Calculated properties

Ge4Si3C (Cm) (-1.2% biaxial strain parallel to (001)) was studied in r2SCAN, where its longest Si–neighbour distance in the first coordination sphere equals 2.404 Å and its strain perpendicular to the (001) plane equals 0.779 %.

Within PBEsol, AgCu7O4 (C2/m) (+1.5% biaxial strain parallel to (001)) is found to have an average volume per atom of 13.2 Å3/atom.